DFT results

crystal	symmetry	case	theory	remark	result
orthorhombic Cs₃AuGe₄	Pmmn	-1% strain applied along the [010] axis	HSE06@PBE	-	computed energy band gap 1.31 eV
orthorhombic ScTi₂As	Cmcm	at the lattice parameters of ScZr₂As	r2SCAN	-	average DOS within approximately ±0.2 eV of the Fermi level 1.234 states/eV per atom; Hill shear modulus 42.98 GPa; Young's modulus (Voigt–Reuss–Hill average) 101.5 GPa; VRH Poisson's ratio 0.181; speed of sound (longitudinal, polycrystalline) 5.094 km/s; polycrystalline transverse sound velocity 3.179 km/s
rhombohedral potassium hexachlorocadmate (K₄CdCl₆)	R3̄c	+1.5% (0001) biaxial strain	HSE06	-	strain perpendicular to the (0001) plane -0.846 %
cubic gallium bismuthide (GaBi)	Pm3̄m	-	HSE06	doubtful: it includes the strain energy of another functional's geometry	ΔHf 0.16 eV atom⁻¹